First-principles data

Compound  Symmetry  Case  Functional  Remark  Result
PtNiCu2Al6  P3m1  In substituting for Al (site 6 of 6), 1 in 24  DFT (LDA)  doubtful: it includes the strain energy of another functional's geometry  substitution energy E_sub 0.8 eV
intermetallic Mg3IrCu (100) surface  Cmcm, #63  8.9 Å film  hybrid DFT (HSE06)  doubtful  density of electronic states g(E) within roughly 0.2 eV on either side of the Fermi level 0.376 states/eV per atom
KCN  Pmmn, #59  substitutional P impurity at the N site (P_N), 1 in 8  hybrid DFT (HSE06)  -  lattice constant a 4.320 angstrom; b-axis length 6.289 angstrom; unit-cell parameter c 5.393 angstrom; mean distance between the dopant and the closest atom 1.575 angstrom; volume change per atom 5.531 %
thortveitite-type Y2Si2O7  -  substitutional Pb impurity at the Si site (Pb_Si), 1 in 6  DFT-PBEsol  -  substitution energy E_sub 7.8 eV
intermetallic BaGa2Al4  Cmmm, #65  -  MACE-MPA-0 (machine-learned potential)  -  volume 22 Å3/atom
intermetallic Nb2IrAl3 (10-10) surface  P6_3/mmc, #194  13.4 Å film  MS0  doubtful: it includes the strain energy of another functional's geometry  specific surface energy 1.9 J/m²
intermetallic Ti5Rh4Pt (110) surface  P4/mmm, #123  4.1 Å film  HSEsol  -  calculated energy band gap 0.0 eV
WMoSeTe3  Pmn21  -  r2SCAN+rVV10  -  lattice constant a 3.477 angstrom; b-axis length 6.026 angstrom; unit-cell parameter c 14.02 angstrom; ρ_calc 8.387 g/cm3; average distance from each atom to its closest neighbor 2.629 angstrom; average layer-to-layer distance 7.008 angstrom